{"formula": "diamond-cubic Ge", "sg": "Fd-3m", "case": "Hg on Ge's site, in its lowest form at each charge", "xc": "DFT (r2SCAN)", "remark": "the spin is unsure", "lowest principal value of the elastic dipole (positive if it expands the crystal) (charge 0) [eV]": 2.0, "middle principal value of the elastic dipole (positive if it expands the crystal) (charge 0) [eV]": 2.0, "highest principal value of the elastic dipole (positive if it expands the crystal) (charge 0) [eV]": 9.8}
{"formula": "MgO (magnesium oxide)", "case": "pair made of Li on the Mg site and Al on the Mg site, in its lowest form at each charge", "xc": "HSEsol", "remark": "the supercell may bias an open shell's anisotropy; not checked against measurements", "lowest principal value of the elastic dipole (positive if it expands the crystal) (charge +1, Fermi level at the valence band top) [eV]": -4.7, "middle principal value of the elastic dipole (positive if it expands the crystal) (charge +1, Fermi level at the valence band top) [eV]": -4.5, "highest principal value of the elastic dipole (positive if it expands the crystal) (charge +1, Fermi level at the valence band top) [eV]": -2.3}